Na2TlAs in P21/m, neutral Na interstitial, 32-atom cell by r2SCAN → maximum host-atom displacement 1.117 Å
orthorhombic AgCuS (silver copper sulfide) in No. 63, neutral Cu-on-Ag antisite (Cu_Ag), supercell size: 24 atoms by r2SCAN → maximum host-atom displacement 0.257 Å